Formula; System; Functional; Remark; Transition-state energy relative to the separately adsorbed reactants [eV]
reaction dmap* + NH3* → Hdmap* + NH2* on Cu(111); Hdmap: 1-dimethylamino-2-propanol, dmap: 1-dimethylamino-2-propoxide; RPBE//rev-vdW-DF2; -; 0.85
surface reaction Ru(C2H5)* + O* ⟶ Ru(CH3CH)* + OH* on the Ru(10-15) slab; -; RPBE//rev-vdW-DF2; -; 1.30
surface reaction RhCl3* + Si* ⟶ RhCl2* + SiCl* on the Rh(111) slab; -; optB88-vdW//rev-vdW-DF2; "the same calculation in rev-vdW-DF2 missed its lab check; the barrier may be too low, as DFT didn't follow the whole path"; 0.21
elementary step *WCl6 + *AlH2 → *WCl5 + *AlH2Cl on the W(110) surface; -; r2SCAN+rVV10//rev-vdW-DF2; "the same calculation in rev-vdW-DF2 missed its lab check; only an estimate, as no saddle converged"; 0.30
the reaction acac* + H2O* → Hacac* + OH* on Mo(110); Hacac: acetylacetone (enol), acac: acetylacetonate; RPBE//rev-vdW-DF2; -; 0.43
reaction TiCl* + H* → Ti* + HCl* on Al-terminated Al3Ti(110); -; optB88-vdW//rev-vdW-DF2; "the same calculation in rev-vdW-DF2 missed its lab check; a lower minimum lies just before the saddle"; 2.28
surface reaction CH2CO* + O* ⟶ CHCO* + OH* on the Ir(111) slab; -; r2SCAN+rVV10//rev-vdW-DF2; the same calculation in rev-vdW-DF2 missed its lab check; 1.44
the reaction TaNI3* + H* → TaNI2* + HI* on N-terminated ε-TaN(10-11); -; rev-vdW-DF2; "this method missed its lab check; the barrier may be too low, as DFT didn't follow the whole path; the saddle is mainly another motion than the bond's breaking"; 2.62